First-principles data

When dissociative ionization of gas-phase SiF2I2 by electron impact to give SiFI2⁺ + F + 2e⁻ is calculated with B2GP-PLYP-D3(BJ)//ωB97X-D3(BJ) (remark: not checked against measurements), the minimum energy thermochemically required for the reaction at 0 K is 13.87 eV. When the gas-phase reaction TeH(OEt) → TeH(OH) + C2H4 is calculated with r2SCAN-D4//PBE0-D3(BJ) (remark: not checked against measurements), the one-step enthalpy of the transition state relative to the reactants at 298 K is 213.3 kJ mol⁻¹. When a freestanding HfO2 membrane with (001) faces and 2 cation layers, derived from the monoclinic P21/c polymorph (2 O replaced by 2 F apiece on each surface per 26 Å² cell) is calculated with HSE06 on r2SCAN+rVV10 geometries (remark: not checked against measurements), the surface energy γ (mean of both faces, relative to the crystal and free HF and H2O at 0 K) is -0.98 J/m2, the formation energy relative to bulk monoclinic P21/c and gas-phase HF and H2O at 0 K is -806.2 meV per cation, the ΔE_rxn per O exchanged for 2 F (clean-slab reference, HF consumed, H2O formed, negative if favored) is -2.334 eV, the vacuum-level difference ΔE_vac between the two sides (absolute value) is 0.00 eV and the shift in bulk-based ionization potential from the bare-slab value (averaged over both surfaces) is 2.36 eV. When the vacancy-S pair (V_O–S_O) in alpha-quartz silicon(IV) oxide in P3221 (at the lowest point of the migration energy curve) is calculated with r2SCAN (remark: a rival form or path lies close; not checked against measurements), the relaxation volume in charge state 0 is 9.9 Å3. We ran r2SCAN+rVV10 on wurtzite GaN alloyed with Sc at 4.17% of the cation sites (zero stress, single Ga46Sc2N48 SQS, homogeneous polarization switching via the nonpolar h-BN-like phase) and found that its volume per cation at the transition state is 22.33 Å3, its c/a ratio at the saddle point is 1.410 and its calculated electronic band gap (at the transition state) is 1.94 eV. We ran HISS on substitutional F on the O site in amorphous In-Ga-O (In:Ga = 1:1) (remark: a learned potential made the glass; not checked against measurements; some sites trap no further electrons; some of its traps are shallow in r2SCAN, and may ionise in a larger cell) and found that its standard deviation of the (+1/-1) charge transition level over sites is 0.34 eV. When I on Te's site in rhombohedral Sb2Te3 in R-3m (on the 6c site with 3 Sb neighbours at a mean 3.00 Å, in the growth that favours it most, with chemical potentials relative to the elements of -1.06 eV for I and -0.22 eV for Te) is calculated with r2SCAN+rVV10 with HSE06 band edges (remark: an unsure finite-size correction; not checked against measurements), the defect formation energy at the valence band maximum (q = +1) is 0.70 eV and the ΔHf (EF = E_VBM + Eg/2) is 0.92 eV. When an O atom (bonded to 1 In and 3 Zn; 3.27 Å from the defect) at an O vacancy holding one H (charge -1; as H on metal; the missing O was bonded to 1 In, 1 Ga and 1 Zn; nearest metals In at 1.7 Å, Ga at 1.8 Å, Zn at 2.1 Å, Zn at 2.8 Å and Ga at 3.1 Å) in amorphous InGaZnO4 quenched at 3 K/ps is calculated with LAK on r2SCAN geometries (remark: such values missed their lab check; a learned potential made the glass; metals trap two of the electrons, and in HSE06 such forms are almost never as stable as charge +1), the C_Q(¹⁷O) is 2.64 MHz.